First-principles data

* Mo2Mn4GaAl (R-3m): r²SCAN anisotropy field μ0H_a (r2SCAN) 0.0 T, r2SCAN-calculated hardness parameter √(K/(μ₀M_s²)) 0.00, theoretical (BH)_max (r²SCAN) 0 kJ/m³, magnetisation μ_0M computed with the r²SCAN functional 1.09 T
* TiCoNi2 (P6_3/mmc): r²SCAN anisotropy field μ0H_a (r2SCAN) 2.6 T, r2SCAN-calculated hardness parameter √(K/(μ₀M_s²)) 2.42, theoretical (BH)_max (r²SCAN) 9 kJ/m³, magnetisation μ_0M computed with the r²SCAN functional 0.22 T
* CrWCl6 (P312): r²SCAN anisotropy field μ0H_a (r2SCAN) 18.7 T, r2SCAN-calculated hardness parameter √(K/(μ₀M_s²)) 5.20, theoretical (BH)_max (r²SCAN) 24 kJ/m³, magnetisation μ_0M computed with the r²SCAN functional 0.34 T
* TaMnNi2 (I4/mmm): r²SCAN anisotropy field μ0H_a (r2SCAN) -53.7 T, r2SCAN-calculated hardness parameter √(K/(μ₀M_s²)) 0.00, theoretical (BH)_max (r²SCAN) 0 kJ/m³, magnetisation μ_0M computed with the r²SCAN functional 0.65 T